Crystal, Space group, System, Theory, Remark, Result
wurtzite AlN, -, "carbon on the nitrogen site next to titanium on the aluminum site, charge 0, atom: C with 1 Ti at 1.90 Å and 3 Al at 1.94 Å, part of the defect", HSE06 ΔSCF on r2SCAN geometries, such values missed their lab check, C 1s binding energy minus that of carbon substituting for nitrogen in charge state -1 1.29 eV
amorphous In-Ga-Zn oxide (In:Ga:Zn = 3:2:1), -, "O atom (bonded to 3 In and 1 Ga; 3.55 Å from the defect) at an O vacancy with two H 2.1 and 4.1 Å away (charge +2; as one H on metal and a hydroxyl; the missing O was bonded to 1 In and 2 Ga; the metals nearest to the vacant site are Ga at 2.4 Å, In at 2.5 Å, Ga at 2.6 Å, In at 3.2 Å and In at 3.3 Å)", HSE06 on r2SCAN geometries, such values missed their lab check; a learned potential made the glass, ¹⁷O quadrupolar coupling constant C_Q 2.97 MHz
amorphous InZnO_x (In/Zn = 1/5), -, "O atom (neighbours Zn at 1.94 Å (which has 3 O), Zn at 1.97 Å (4 O), Zn at 2.04 Å (4 O), In at 2.14 Å (5 O); 2.63 Å from the defect) at interstitial H (charge -1; as H on metal; nearest metals Zn at 1.6 Å, Zn at 1.6 Å, Zn at 2.6 Å, Zn at 2.7 Å and Zn at 2.9 Å)", r2SCAN meta-GGA, such values missed their lab check; a learned potential made the glass; the structure isn't a minimum in HSE06; usually not the lowest form at this charge; includes a lasting rearrangement of the glass, ¹⁷O quadrupolar coupling constant C_Q -1.90 MHz; asymmetry ηQ of the quadrupole coupling tensor 0.53
"thermal ALD of copper onto Cu(111) with alternating Cu(P(CH3)3)Cp and O2 pulses, precursor first", -, "doses: 10 Pa for 2 s then 100 Pa for 10 s, with 5 s purges", a mean-field microkinetic model on optB88-vdW//rev-vdW-DF2 (worse than guessing on published processes), "this model missed its lab check; the growth of metal is probably false, as such processes give oxides; the precursor already loosens a ligand as it lands; the model has no sink for the precursor's carbon, so any that stays limits growth; saturation is unsure, as dense layers rebuild the surface; self-limited growth", net number of Cu atoms deposited per unit area per cycle at 200 °C 4.0 atoms/nm²; net number of Cu atoms deposited per unit area per cycle at 300 °C 4.8 atoms/nm²; net number of Cu atoms deposited per unit area per cycle at 400 °C 5.5 atoms/nm²
clean InAs(001)-(2×4)β2, -, "reaction P2(g) → P2* (adsorption of a growth species), 2.96 nm² cell", HSE06-D3(BJ)//r2SCAN+rVV10, not checked against measurements, reaction energy for adsorption (negative if exothermic) -1.32 eV
NbN, No. 187, yttrium on the niobium site, r2SCAN meta-GGA, not checked against measurements, heat of solution of yttrium (references: bulk Y and bulk Nb) 1.35 eV
"(010)-oriented β-Ga2O3 with a hydroxylated surface, 5.8 terminal and 5.8 bridge-bonded OH per nm²", -, "reaction O-Sn(OMe)3* + H2O → O-Sn(OH)(OMe)2* + MeOH (co-reactant's ligand exchange; following O-H* + Sn(OMe)4 → O-Sn(OMe)3* + MeOH; the grafted Sn is bonded to two O and one OH of the surface), 1.37 nm² cell", ωB97M-V//r2SCAN+rVV10, r2SCAN+rVV10 missed its lab check on barriers, activation barrier from the adsorbed state 1.26 eV; apparent activation energy (TS relative to the separated reactants) 0.60 eV; reverse reaction barrier relative to the adsorbed product state 1.00 eV
adsorbate-free β-Si3N4(0001), -, "C atom (in C4F5; bonded to 2 F and 2 C) of reacted octafluorocyclobutane (split into C4F5 (on N and Si) and 3 × F (on Si)), coverage 0.67 per nm²", HSE06 ΔSCF on r2SCAN+rVV10 geometries, "not checked against measurements; the surface is metastable, as it has a lower form; other products may be lower; less sure, as electrons probably drifted into a level that the hole pulls down", core-level C 1s binding-energy shift (relative to C bonded to 2 F and 2 C in gaseous C4F8) -1.47 eV
Rh(111) with no preadsorbed species, -, "band of the umbrella of CH3 bonded to two Rh (one mode per cell) at the reacting site before the step Me* + H* → CH4 (earlier: CH4 dissociates at a bond to H), 1.0 nm² cell", r2SCAN+rVV10, such values missed their lab check in r2SCAN+rVV10, band position (harmonic approximation) 1288 cm^-1; harmonic vibrational frequency upon H-to-D isotopic substitution 963 cm^-1
Si, No. 227, "zirconium interstitial at the 90° Shockley partial, Burgers vector 1/6⟨112⟩, line along ⟨110⟩, glide plane (111), core structure: glide set, with the double-period reconstruction, one defect per 15.4 Å of line", r2SCAN meta-GGA, this method missed its lab check, "defect–dislocation interaction energy at defect charge q = +1, with attraction counted as positive 0.96 eV; defect–dislocation interaction energy at defect charge q = 0, with attraction counted as positive 1.23 eV"
hydroxylated monoclinic ZrO2(-111) with 4.5×10¹⁴ cm⁻² bridging OH groups, -, "reaction O-H* + ZrCp(NMe2)3 → O-Zr(NMe2)3* + CpH (first ligand exchange), 1.33 nm² cell", rev-vdW-DF2//r2SCAN+rVV10, r2SCAN+rVV10 missed its lab check on barriers; a higher saddle may lie on the way; the saddle covers only a later part of the step; the saddle covers only part of the step, reverse reaction barrier relative to the adsorbed product state 0.71 eV
"H_i defect in amorphous In-Ga oxide, cation ratio In:Ga = 2:1", -, 180-atom sample no. 1, r2SCAN + transition-state theory, "a learned potential made the glass; the activation energy is too high, to judge by measurements", log10 diffusion coefficient (cm²/s) of the defect with charge +1 at T = 100 °C -18.9; log10 diffusion coefficient (cm²/s) of the defect with charge +1 at T = 200 °C -15.3
"wet-etch step in which F⁻, with NH4⁺ present, breaks the Si-Si bond of SiF2-Si on an edge of a ten-atom silicon cluster terminated by H (cluster model of the (100) Si face), in aqueous solution", -, "3 further explicit waters, etchant at 1 mol/L, its parts already together, associative path", B3LYP-D4/C-PCM, this method missed its lab check, rise in G at 25 °C evaluated between the same two points as the ωB97M-V barrier 60.2 kJ/mol
V_Si near the polar-face nitrided SiO2–4H-SiC interface, -, "0.6 Å into the 4H-SiC from interface 1, the Si face, (0001), of 4H-SiC against nitrided SiO2, at a site bonded to 3 C + 1 N", TASK, one site in one model; the defect moves or rebonds away from this site; the same calculation in HSE06 missed its lab check, U_eff = E(q+1) + E(q−1) − 2E(q) at q = +1 0.35 eV
HfB2, P6/mmm, "dissolved Sc, rich limits set by the pure elements or spontaneous vacancies, ignoring other compounds", optB86b-vdW on r2SCAN geometries, the same calculation in r2SCAN missed its lab check; may not be converged with the cell's size; this route is in doubt, "equilibrium activation energy Q for diffusion via Hf vacancies in the Hf-rich limit, measured from its lowest-energy site 11.29 eV; equilibrium activation energy for diffusion by the Hf vacancy mechanism, relative to its most stable site (B-rich limit) 8.17 eV"
amorphous InZnO_x (In/Zn = 1/1), -, "O atom (bonded to 2 In and 2 Zn; 3.88 Å from the defect) at an O vacancy (charge +2; the missing O was bonded to 2 In and 2 Zn; nearest metals Zn at 2.4 Å, In at 2.5 Å, Zn at 2.7 Å, In at 2.8 Å and Zn at 2.9 Å)", r2SCAN meta-GGA, "not checked against measurements; a learned potential made the glass; without the cell's charged background, about 0.2 eV higher per unit of positive charge; with the core hole its sign may differ", initial-state O 1s core-level shift (CLS) from the mean O binding energy in the defect-free film 0.14 eV; initial-state ΔBE(O 1s) vs. the same atom without the defect 0.01 eV